r²SCAN gives Sr_Hf–N_O in ordered Hf0.5Zr0.5O2 (Pc) (chemically ordered alloy, most stable configuration at every charge state) (remark: not checked against measurements) a transition level above valence band (+1/0) of 1.27 eV, a pressure coefficient of the transition level's height above the valence band (+1/0) of 10 meV/GPa and a pressure coefficient of the transition level's depth below the conduction band (+1/0) of 3 meV/GPa. r2SCAN with half a core hole gives an O atom (neighbours Ga at 1.84 Å (which has 4 O), Ga at 1.86 Å (5 O), In at 2.22 Å (6 O)) in amorphous In-Ga-Zn oxide (In:Ga:Zn = 1:3:2) (defect-free, quenched sample 8, 1 eV broadening, energy scale calibrated to ZnO's measured peak) (remark: not checked against measurements; a learned potential made the glass) a peak cross-section of the O K-edge absorption (1st of 4 peaks) of 1.05 Mb, a peak cross-section of the O K-edge absorption (2nd of 4 peaks) of 0.95 Mb, a peak cross-section of the O K-edge absorption (3rd of 4 peaks) of 1.04 Mb and a peak cross-section of the O K-edge absorption (4th of 4 peaks) of 0.53 Mb.